crystal, space group, case, theory, result
LaRhSn, P-62m, "(11-20) surface, ending in Sn over 2 La and, on the other side, ending in 2 Sn over 3 Rh", DFT (r2SCAN), average surface energy of the two slab faces 1.12 J/m²; mean tensile surface stress averaged over in-plane directions 1.3 N/m
AuRuF6, R-3, "(11-20) slab, terminated by F over F, F and AuRu", DFT (r2SCAN), surface formation energy 0.15 J/m²
strontium pyrovanadate, C2/m, small electron polaron, DFT (r2SCAN), E_trap 0.61 eV; energy level below the conduction band minimum 1.47 eV; lattice distortion energy 0.86 eV; activation energy for hopping 0.25 eV
TiS1.486Se0.514, P-3m1, disordered solid solution, hybrid DFT (HSE06), calculated direct band gap 1.00 eV
Y2RuPt, P4/mmm, "(001) surface, ending in half a plane of Pt over Y", DFT (r2SCAN), mean of the two principal surface stresses (tension positive) 0.9 N/m
Sr2SnS5, P21212, "(100) slab, terminated by a half-occupied layer of Sr2S2 over S, from the bulk band edges", DFT (r2SCAN), electron affinity (EA) 3.29 eV
Co2MnGe0.5Ga0.5, Fm-3m, disordered solid solution, DFT (r2SCAN), ΔH_mix -7.9 meV per atom; ΔH_mix/[x(1 − x)] -0.126 eV per shared site; net spin magnetic moment per atom 1.16 μB per atom; ρ 8.85 g/cm3; excess volume relative to Vegard's law -0.1 %
Cu2ZnO4, Fd-3m, "(311) surface, ending in 2 O (out of 3 O) over O", DFT (r2SCAN), work function Φ 6.14 eV
zinc oxide, -, (Al_Zn–V_O) defect complex, hybrid DFT (HSE06), net magnetic moment of the defect with charge +3 0 μB; net magnetic moment of the defect with charge +1 0 μB
BaIn2, Imma, "(101) slab, terminated by Ba over 2 In", DFT (r2SCAN), work function Φ 2.24 eV
tetragonal niobium oxyphosphate, -, "(001) slab, terminated by O (out of NbO) over Nb (out of NbO) and 4 O", DFT (r2SCAN), displacement of surface oxygen atoms away from the middle of the slab 0.14 angstrom
SrInF5, C2/c, "(11-2) surface, ending in F over F and F, from the bulk band edges", hybrid DFT (HSE06), electron affinity (EA) 3.03 eV
MgTe0.25Se0.75, P63mc, disordered solid solution, hybrid DFT (HSE06), calculated bandgap 3.17 eV
chalcopyrite Ga0.5Al0.5As, I-42d, "Al_Ga, growth conditions giving the lowest defect formation energy", r2SCAN with HSE06 band edges, "defect formation energy ΔHD,q (q = 0, EF = EV) -0.01 eV"
orthorhombic LaYO3, Pnma, Zr on La's site, DD-RSH-CAM, (-1/+1) defect level above the top of the valence band 5.73 eV; (-1/+1) defect level below the bottom of the conduction band 1.90 eV; (-2/-1) defect level above the top of the valence band 6.03 eV; (-2/-1) defect level below the bottom of the conduction band 1.61 eV; (-3/-2) defect level above the top of the valence band 6.35 eV; (-3/-2) defect level below the bottom of the conduction band 1.29 eV
Sc2IrPt, P4/mmm, "(100) slab, terminated by IrPt over 2 Sc", DFT (r2SCAN), work function Φ 4.67 eV